Relaxed structures from a DFT study of PH3 adsorbed on bare zinc-blende ZnS(110)

They can include metastable forms and reference structures, such as a clean host or a free molecule. Learned potentials proposed many of the starting structures, and made any amorphous part.

A slab (H3PS30Zn30), relaxed in r2SCAN+rVV10 with the first 24 atoms held:
64
Lattice="11.3905 0 0 0 10.7391 0 0 0 25" pbc="T T F"
S 1.899 3.935 5
S 5.695 3.935 5.001
S 9.492 3.935 5
S 1.899 9.304 5
S 5.695 9.304 5.001
S 9.492 9.304 5
Zn 0 5.002 5.55
Zn 3.797 5.002 5.551
Zn 7.594 5.002 5.551
Zn 0 10.371 5.551
Zn 3.797 10.371 5.551
Zn 7.594 10.371 5.551
S 0 1.351 7.039
S 3.797 1.351 7.039
S 7.594 1.351 7.039
Zn 1.899 2.704 6.959
Zn 5.695 2.704 6.959
Zn 9.492 2.704 6.959
S 0 6.721 7.039
S 3.797 6.72 7.039
S 7.594 6.72 7.039
Zn 1.899 8.074 6.959
Zn 5.695 8.073 6.959
Zn 9.492 8.074 6.959
Zn 0.002 0.003 8.934
Zn 7.597 0 8.931
S 1.895 4.005 8.928
S 5.697 4.005 8.926
S 9.491 4.004 8.933
Zn -0.001 5.368 8.933
Zn 3.795 5.361 8.943
Zn 7.593 5.368 8.933
S 1.897 9.374 8.931
S 5.697 9.376 8.929
S 9.495 9.374 8.935
Zn 3.796 10.737 8.927
S 0.013 1.366 10.821
S 3.795 1.358 10.814
S 7.586 1.353 10.823
S 0.001 6.719 10.831
S 3.796 6.701 10.826
S 7.59 6.718 10.833
Zn 1.921 2.742 10.917
Zn 5.681 2.725 10.902
Zn 9.493 2.698 10.902
Zn 1.914 8.057 10.887
Zn 5.675 8.056 10.88
Zn 9.491 8.065 10.9
Zn 0.015 4.99 12.312
Zn 7.595 4.979 12.305
Zn 3.786 10.382 12.286
Zn 7.589 10.37 12.296
Zn 11.372 10.384 12.291
Zn 3.817 5.237 12.627
S 1.886 9.317 12.846
S 5.68 9.303 12.848
S 5.699 3.925 12.853
S 9.501 3.931 12.861
S 1.92 3.955 12.865
S 9.485 9.305 12.863
P 4.011 6.565 14.668
H 3.352 7.786 14.9
H 5.308 6.906 15.094
H 3.587 5.853 15.809
